Computed values

Compound & System & Method & Remark & Result \\
\hline
a shorted capacitor of polar (Pca21) Hf0.5Zr0.5O2 (001) between Ti-ended TiN(111) electrodes & 8 cation planes thick, ordered alloy, rock-salt TiN strained to fit the film, abrupt single-domain model, polarization counted from cubic fluorite, with 1/2 F added for each outermost cation at its top interface, polarized away from the top interface & LDA on r²SCAN+rVV10 geometries & not checked against measurements & electric field in the film perpendicular to the interfaces (positive in the polarisation direction) -1.4 MV/cm \\
a shorted capacitor of monoclinic (P21/c) Hf0.5Zr0.5O2 (001) between Ta-ended TaN(111) electrodes & 8 cation planes thick, ordered alloy, clamped to the polar phase's lattice, twofold axis a along the polar phase's long axis, rock-salt TaN strained to fit the film, abrupt single-domain model & LDA on r²SCAN+rVV10 geometries & not checked against measurements; a band edge may be pinned at the Fermi level & strength of the electric field in the film perpendicular to its plane 0.0 MV/cm \\
a shorted capacitor of wurtzite Al0.67Sc0.33N (0001) between Pt(111) electrodes & 8 cation planes thick, ordered alloy with zigzag chains of the rarer cation, fcc Pt strained to fit the film, abrupt single-domain model, with W in place of the metal of the electrode's first plane at its top interface, polarized away from the top interface & r²SCAN+rVV10 & not checked against measurements & electric field in the film perpendicular to the interfaces (positive in the polarisation direction) 9.1 MV/cm \\
(0001)-oriented wurtzite Zn₀.₆₇Mg₀.₃₃O between short-circuited titanium-terminated TiC(111) electrodes & 8 cation planes thick, ordered alloy with zigzag chains of the rarer cation, rock-salt TiC strained to fit the film, single domain & RPBE on r²SCAN+rVV10 geometries & not checked against measurements; the electrode is strained by up to 6.1%; an interface reacted; carriers spilled into the film in r2SCAN+rVV10, so barriers and fields reflect a pinned band edge, not the interface & electric field in the film perpendicular to the interfaces (positive in the polarisation direction) 5.9 MV/cm \\
ferroelectric Pca2_1 Hf₀.₅Zr₀.₅O₂(001) film sandwiched between O-terminated RuO₂(100) electrodes under short-circuit conditions & 8 cation planes thick, ordered alloy, rutile RuO2 strained to fit the film, abrupt single-domain model, polarization counted from cubic fluorite, with 1/2 O added and 1/2 H added for each outermost cation at its top interface, polarized away from the top interface & RPBE on r²SCAN+rVV10 geometries & not checked against measurements; sensitive to spin; the film became distorted at an interface & electric field in the film perpendicular to the interfaces (positive in the polarisation direction) -8.5 MV/cm \\
MFM capacitor at V = 0 (film: Pca21 Hf₀.₅Zr₀.₅O₂ (111), both electrodes: Ru (0001)) & 6 cation planes thick, ordered alloy, hcp Ru strained to fit the film, abrupt single-domain model, polarization counted from cubic fluorite, with Zn in place of all the outermost cations and 1 O removed for each outermost cation at its top interface, polarized away from the top interface & RPBE on r²SCAN+rVV10 geometries & not checked against measurements & electric field in the film perpendicular to the interfaces (positive in the polarisation direction) -6.3 MV/cm \\
tetragonal P4mm KNbO₃(001) slab between two VN(001) contacts held at the same potential & 16 cation planes thick, ending in NbO2 below and KO above, rock-salt VN strained to fit the film, started as one domain, polarized toward the top interface, polarity named as it started & LDA on r²SCAN+rVV10 geometries & not checked against measurements; the film split into two opposed domains, so its polarization and field are only means; carriers spilled into the film in r2SCAN+rVV10, so barriers and fields reflect a pinned band edge, not the interface; rough, as the potential in the film isn't linear & electric field in the film perpendicular to the interfaces (positive in the polarisation direction) -1.2 MV/cm \\
RuAl(110)/Pca2_1-Hf₀.₅Zr₀.₅O₂(001)/RuAl(110) heterostructure under short-circuit boundary conditions & 8 cation planes thick, ordered alloy, CsCl-type RuAl strained to fit the film, abrupt single-domain model, polarization counted from cubic fluorite, with 1 O removed for each outermost cation at its top interface, polarized toward the top interface & LDA on r²SCAN+rVV10 geometries & not checked against measurements; a band edge may be pinned at the Fermi level & electric field in the film perpendicular to the interfaces (positive in the polarisation direction) -5.1 MV/cm \\
ferroelectric Pca2_1 HfO₂(001) film sandwiched between Mo-terminated MoN(0001) electrodes under short-circuit conditions & 8 cation planes thick, NiAs-type MoN strained to fit the film, abrupt single-domain model, polarization counted from cubic fluorite & TASK on r²SCAN+rVV10 geometries & not checked against measurements; the electrode is strained by up to 5.7% & electric field in the film perpendicular to the interfaces (positive in the polarisation direction) 3.9 MV/cm \\
MFM capacitor at V = 0 (film: Pca21 ZrO₂ (001), both electrodes: Mo (110)) & 8 cation planes thick, bcc Mo strained to fit the film, abrupt single-domain model, polarization counted from cubic fluorite, with 1/2 O added for each outermost cation at its top interface, polarized away from the top interface & PBEsol on r²SCAN+rVV10 geometries & not checked against measurements & electric field in the film perpendicular to the interfaces (positive in the polarisation direction) 1.1 MV/cm \\
a shorted capacitor of wurtzite ZnO (0001) between O-ended IrO2(101) electrodes & 8 cation planes thick, rutile IrO2 strained to fit the film, abrupt single-domain model & RPBE on r²SCAN+rVV10 geometries & not checked against measurements; sensitive to spin; a band edge is near the Fermi level in r2SCAN+rVV10, so carriers may spill into the film & electric field in the film perpendicular to the interfaces (positive in the polarisation direction) -3.5 MV/cm \\
ferroelectric Pca2_1 Hf₀.₅Zr₀.₅O₂(001) film sandwiched between Hf-terminated HfN(111) electrodes under short-circuit conditions & 8 cation planes thick, ordered alloy, rock-salt HfN strained to fit the film, abrupt single-domain model, polarization counted from cubic fluorite & PBEsol on r²SCAN+rVV10 geometries & not checked against measurements; the electrode is strained by up to 5.3%; the film became distorted at an interface & electric field in the film perpendicular to the interfaces (positive in the polarisation direction) -2.7 MV/cm \\